First-principles data

PBEsol gives Sc5Co4Pb (P4/mmm) an elastic tensor component C$_{44}$ of 30.74 GPa, a VRH Poisson's ratio of 0.312, a longitudinal sound velocity v$_{l}$ (polycrystalline) of 4.712 km/s, a shear sound speed (polycrystalline) of 2.462 km/s and a Θ$_{D}$ (elastic) of 322.4 K.
SevenNet-0 (machine-learned potential) gives ordered MgS$_{0.125}$Se$_{0.875}$ (No. 156) an elastic tensor component C$_{44}$ of 16.02 GPa, a VRH Poisson's ratio of 0.330, a longitudinal sound velocity v$_{l}$ (polycrystalline) of 4.812 km/s, a shear sound speed (polycrystalline) of 2.422 km/s and a Θ$_{D}$ (elastic) of 271.1 K.
r2SCAN+rVV10 gives CuCoSe$_{2}$ (No. 115) (remark: not the ground state; doubtful) an elastic tensor component C$_{44}$ of 12.82 GPa and a VRH Poisson's ratio of 0.243.
PET-OMat-S (machine-learned potential) predicts that NiRuCu$_{6}$ (No. 123) has an elastic tensor component C$_{44}$ of 96.54 GPa, a VRH Poisson's ratio of 0.364, a longitudinal sound velocity v$_{l}$ (polycrystalline) of 5.002 km/s, a shear sound speed (polycrystalline) of 2.313 km/s and a Θ$_{D}$ (elastic) of 338.6 K.
HSE06 predicts that LaAgSb (No. 194) has an elastic tensor component C$_{44}$ of 46.42 GPa, a VRH Poisson's ratio of 0.251, a longitudinal sound velocity v$_{l}$ (polycrystalline) of 3.904 km/s, a shear sound speed (polycrystalline) of 2.250 km/s and a Θ$_{D}$ (elastic) of 247.6 K.
HSE06 predicts that vacancy-ordered double perovskite Rb2SeBr6 (Fm-3m) has an elastic tensor component C$_{44}$ of 6.71 GPa, a VRH Poisson's ratio of 0.267, a longitudinal sound velocity v$_{l}$ (polycrystalline) of 2.131 km/s, a shear sound speed (polycrystalline) of 1.202 km/s and a Θ$_{D}$ (elastic) of 122.3 K.
PBEsol gives BaPdPb$_{3}$ (No. 107) an elastic tensor component C$_{44}$ of 15.20 GPa, a VRH Poisson's ratio of 0.362, a longitudinal sound velocity v$_{l}$ (polycrystalline) of 2.765 km/s, a shear sound speed (polycrystalline) of 1.288 km/s and a Θ$_{D}$ (elastic) of 140.3 K.
PET-OMat-S (machine-learned potential) gives PdAgSn6 (R-3) an elastic tensor component C$_{44}$ of 13.67 GPa, a VRH Poisson's ratio of 0.382, a longitudinal sound velocity v$_{l}$ (polycrystalline) of 3.061 km/s, a shear sound speed (polycrystalline) of 1.337 km/s and a Θ$_{D}$ (elastic) of 152.4 K.
PET-OMat-S (machine-learned potential) predicts that Cu2SnSb (P-6m2) has an elastic tensor component C$_{44}$ of 32.79 GPa, a VRH Poisson's ratio of 0.347, a longitudinal sound velocity v$_{l}$ (polycrystalline) of 3.717 km/s, a shear sound speed (polycrystalline) of 1.800 km/s and a Θ$_{D}$ (elastic) of 223.8 K.
PET-OMat-S (machine-learned potential) gives MgCu$_{3}$S$_{3}$Te (No. 156) an elastic tensor component C$_{44}$ of 8.64 GPa, a VRH Poisson's ratio of 0.410, a longitudinal sound velocity v$_{l}$ (polycrystalline) of 4.281 km/s, a shear sound speed (polycrystalline) of 1.674 km/s and a Θ$_{D}$ (elastic) of 205.5 K.
PET-OMat-S (machine-learned potential) predicts that Ag2Cu4Ni3Sn3 (P3m1) has an elastic tensor component C$_{44}$ of 16.95 GPa, a VRH Poisson's ratio of 0.415, a longitudinal sound velocity v$_{l}$ (polycrystalline) of 3.936 km/s, a shear sound speed (polycrystalline) of 1.503 km/s and a Θ$_{D}$ (elastic) of 206.2 K.
PET-OMAD-S (machine-learned potential) gives ordered W$_{0.5}$Mo$_{0.5}$O$_{3}$ (No. 129) an elastic tensor component C$_{44}$ of 49.12 GPa, a VRH Poisson's ratio of 0.260, a longitudinal sound velocity v$_{l}$ (polycrystalline) of 6.667 km/s, a shear sound speed (polycrystalline) of 3.799 km/s and a Θ$_{D}$ (elastic) of 522.1 K.
PBEsol predicts that AgIn$_{2}$BiSe$_{2}$ (No. 119) has an elastic tensor component C$_{44}$ of 16.96 GPa, a VRH Poisson's ratio of 0.370, a longitudinal sound velocity v$_{l}$ (polycrystalline) of 3.150 km/s, a shear sound speed (polycrystalline) of 1.430 km/s and a Θ$_{D}$ (elastic) of 153.4 K.
PET-OMat-S (machine-learned potential) gives Pb5STe4 (R-3m) an elastic tensor component C$_{44}$ of 31.76 GPa, a VRH Poisson's ratio of 0.292, a longitudinal sound velocity v$_{l}$ (polycrystalline) of 2.887 km/s, a shear sound speed (polycrystalline) of 1.566 km/s and a Θ$_{D}$ (elastic) of 161.2 K.
HSE06 gives Sr$_{4}$CaCu (No. 123) an elastic tensor component C$_{44}$ of 5.21 GPa, a VRH Poisson's ratio of 0.369, a longitudinal sound velocity v$_{l}$ (polycrystalline) of 2.669 km/s, a shear sound speed (polycrystalline) of 1.216 km/s and a Θ$_{D}$ (elastic) of 115.2 K.
LDA gives AgZn$_{5}$ (No. 189) an elastic tensor component C$_{44}$ of 82.67 GPa, a VRH Poisson's ratio of 0.264, a longitudinal sound velocity v$_{l}$ (polycrystalline) of 5.189 km/s, a shear sound speed (polycrystalline) of 2.937 km/s and a Θ$_{D}$ (elastic) of 410.0 K.